Simulation summary

## C (carbon) [Fd3̄m], substitutional Ru, charge +1, spin 1/2, about D2d symmetry, nucleus: C with 4 C at 1.51 to 1.56 Å, 2.58 Å from the atom with the most spin, mean of 8 alike
PBEsol on HSE06 geometries results
remark: another electronic state than HSE06's; not a gapped ground state in this method
¹³C Fermi contact term a: 3.36 MHz
b(¹³C) (where A∥ = a + 2b): 0.61 MHz
spin-up minus spin-down electron count in the atom's Voronoi cell: 0.005 electrons

## In-Ga-O in the amorphous phase (In:Ga at. ratio 1:1), O atom (bonded to 1 In and 2 Ga; 4.00 Å from the defect) at interstitial H (charge +1; as a hydroxyl; nearest metals Ga at 2.5 Å, In at 2.6 Å, Ga at 2.6 Å, Ga at 2.7 Å and In at 2.8 Å)
HSE06 on r2SCAN geometries results
remark: such values missed their lab check; a learned potential made the glass; includes a lasting rearrangement of the glass
¹⁷O NMR quadrupolar coupling parameter C_Q: 5.61 MHz

## Al2O3 on Ge(001), Al atom (bonded to 5 O at 1.79 to 1.98 Å; 3.4 Å from the defect's centre; 2.9 Å into the amorphous Al2O3 from the interface) at a Ge dangling bond (backed by three Ge) (charge +1; 0.3 Å into the Ge from the interface) in a stack
hybrid DFT (HSE06) results
remark: one small model of the interface; includes a wider rearrangement of the stack
ground-state IAO charge of Al: 1.35 e

## amorphous In-Ga-Zn oxide (In:Ga:Zn = 4:1:1), O atom (bonded to 3 In and 1 Zn; 2.53 Å from the defect) at an O vacancy (charge +2; the missing O was bonded to 4 In; nearest metals In at 2.2 Å, In at 2.5 Å, In at 2.5 Å, In at 2.6 Å and In at 3.1 Å)
DFT (r2SCAN) results
remark: such values missed their lab check; a learned potential made the glass
¹⁷O NMR quadrupolar coupling parameter C_Q: -3.57 MHz
EFG asymmetry parameter η: 0.18

## IrO₂ (iridium(IV) oxide) [P4₂/mnm], Na diffusion by exchange with a vacancy, on Ir's site, paired with a vacancy of Ir, rich limits set by the pure elements or spontaneous vacancies, ignoring other compounds
RPBE on r2SCAN geometries results
remark: the same calculation in r2SCAN missed its lab check; a structure wasn't relaxed in its final electronic state; a saddle isn't fully relaxed; diffusion in real samples may be far faster
E_a for diffusion, equilibrium c_v, Ir-rich: 5.70 eV
E_a for diffusion, equilibrium c_v, O-rich: 3.88 eV

## 4H-SiC [P63mc], P on C's site next to Sc on Si's site, 4H polytype, charge 0, C3v symmetry, atom: the defect's P, with 3 Si and 1 Sc as neighbours
PBEsol at r2SCAN's lattice results
Einstein frequency along the stiffest axis (all other atoms fixed): 444 1/cm

## a-In–Ga–Zn–O with cation ratio In:Ga:Zn = 3:2:1, O atom (neighbours Ga at 1.84 Å (which has 4 O), Zn at 2.14 Å (6 O), In at 2.27 Å (5 O), In at 2.31 Å (6 O); 3.29 Å from the defect) at an O vacancy (charge +2; the missing O was bonded to 2 In, 1 Ga and 1 Zn; nearest metals Zn at 2.5 Å, In at 2.8 Å, Ga at 2.8 Å, In at 3.3 Å and In at 3.5 Å), 1 eV broadening, energy scale calibrated to ZnO's measured peak
r2SCAN with half a core hole results
remark: not checked against measurements; a learned potential made the glass; includes a lasting rearrangement of the glass
maximum cross-section σ_max of the 1st of 3 O K-edge absorption peaks: 1.39 Mb
absolute height of the 2nd of 3 peaks in the oxygen K-edge absorption spectrum: 0.67 Mb
σ_abs at the 3rd of 3 O K-edge peaks: 0.85 Mb

## monoclinic hafnium(IV) oxide, complex formed by Ti at the Hf position and Si at the Hf position, charge -1, spin 1/2, about C1 symmetry, nucleus: Hf with 7 O at 2.05 to 2.25 Å, 3.33 Å from the atom with the most spin
DD-PBE0 on HSE06 geometries results
remark: hardly checked against measurements for such a metal; the isotropic part lacks core polarization
isotropic hyperfine coupling constant of ¹⁷⁷Hf: 10.9 MHz
¹⁷⁷Hf dipolar HFC A_dip (A∥ = A_iso + 2A_dip): -0.28 MHz

## monolayer 1T-HfSe2
r2SCAN+rVV10 results
remark: a thin slab's edges, which may be those of its other face
valence band maximum relative to the vacuum level: -5.90 eV
conduction band minimum relative to the vacuum level: -4.94 eV

## bare Ir(111), band of the symmetric C-H stretch of CH3 bonded to Ir (one mode per cell) at the reacting site after the step GaMe3 → GaMe2* + Me*, 1.0 nm² cell
DFT-PBEsol results
remark: the product may have lower forms
average length of the stretching bonds: 1.103 Å

## acid hydrolysis of the Si–N bond in the silicon nitride cluster model Si(NH₂)₂(OH)-NHSiH₃ by H₃O⁺ in aqueous solution, 4 further explicit waters, etchant at 1 mol/L, associative path
LC-ωPBE-D3(BJ)/SMD//B3LYP-D4 results
remark: this method missed its lab check
complexation free energy at 25 °C (reactant complex minus separated reactants): -23.6 kJ/mol
first transition-state free energy referenced to the reactants at infinite separation (silicon–oxygen bond formation, 25 °C): -5.5 kJ/mol
free energy of intermediate 1 (adduct) at 25 °C with respect to the separated reactants: -25.9 kJ/mol
Gibbs free energy change from the separated reactants to the second intermediate, an adduct, at 25 °C: -12.8 kJ/mol
Gibbs free energy of the third intermediate (adduct) relative to the separated reactants at 25 °C: -72.7 kJ/mol
ΔG‡ of TS4 measured from the separated reactants (Si–O bond-forming step, 25 °C): -20.6 kJ/mol

## alpha-cristobalite SiO₂ (101) surface carrying 4.9 × 10¹⁴ single silanols/cm², band of the bend of CH bonded to two C and Hf (the 7th highest in wavenumber of 7 such; 2 modes per cell) at the reacting site after the step O-H* + Hf(MeCp)2Me(OMe) → O-Hf(MeCp)Me(OMe)* + MeCpH, 1.6 nm² cell
DFT-PBEsol results
remark: not checked against measurements; the product may have lower forms; rough, from few k-points
sum of the two in-plane components of the infrared intensity per cell: 59 km/mol